Simulation summary

Compound  Symmetry  System  Theory  Remark  Result
Fe5Al2  R-3m, No. 166  -  GGA-PBEsol  -  density of states within about 0.2 eV of the Fermi level 0.678 states/eV per atom; spin polarisation near the Fermi level -22.73 %; shear modulus (Hill average) 82.54 GPa; Young's modulus (Hill average) 214.8 GPa; elastic constant C11 334.7 GPa; elastic constant C12 119.6 GPa
YbCuAs2 (100)  P4/nmm, No. 129  9.7 Å thick  OFR2  -  density of states within about 0.2 eV of the Fermi level 0.317 states/eV per atom
Co4Pd3 (100)  Immm, No. 71  6.5 Å thick  DFT-LDA  -  density of states within about 0.2 eV of the Fermi level 0.974 states/eV per atom; spin polarisation near the Fermi level -59.92 %; largest spin moment on one atom 1.995 μB
Y2PdAg (110)  P4/mmm, No. 123  9.9 Å thick  r²SCAN  doubtful  density of states within about 0.2 eV of the Fermi level 0.636 states/eV per atom
ScZrCoSi2 (001)  C2/m, No. 12  8.2 Å thick  HSE  -  density of states within about 0.2 eV of the Fermi level 0.657 states/eV per atom
BaPtPdAl2 (110)  Cmme, No. 67  6.7 Å thick  r²SCAN  doubtful  density of states within about 0.2 eV of the Fermi level 0.464 states/eV per atom
Sc4PdCu2Ga  R-3m  -  GAM  -  density of states within about 0.2 eV of the Fermi level 0.852 states/eV per atom
Mg3Ga2Al  -  (010) film, about 7 Å thick ({001} on the underlying tetragonal axes)  HSE12+SOC  -  density of states within about 0.2 eV of the Fermi level 0.326 states/eV per atom
Ba2MgAu6Si  R-3m, No. 166  -  vdW-DF3-opt1  doubtful  density of states within about 0.2 eV of the Fermi level 0.356 states/eV per atom
PtPd3P  C2/m  (110) surface, 10.6 Å film  HSE  -  density of states within about 0.2 eV of the Fermi level 0.349 states/eV per atom
TaMoN (11-20)  R3m, No. 160  4.4 Å thick  GGA-PBEsol  -  density of states within about 0.2 eV of the Fermi level 0.622 states/eV per atom
Ir4Ni (0001)  R-3m, No. 166  10.7 Å thick  DFT-LDA  -  density of states within about 0.2 eV of the Fermi level 1.675 states/eV per atom
In2AlSb3  Cm, No. 8  -  v2-sregTM  -  density of states within about 0.2 eV of the Fermi level 0.406 states/eV per atom
V3B2 (100)  P4/mbm, No. 127  11.4 Å thick  r²SCAN  -  density of states within about 0.2 eV of the Fermi level 0.557 states/eV per atom
CoTeI  Pmmn, No. 59  free-standing 2D crystal, 3-layer slab  DFT-LDA  -  density of states within about 0.2 eV of the Fermi level 0.511 states/eV per atom
HfPd8Al2 (001)  Immm, No. 71  12.2 Å thick  HSE  -  density of states within about 0.2 eV of the Fermi level 0.242 states/eV per atom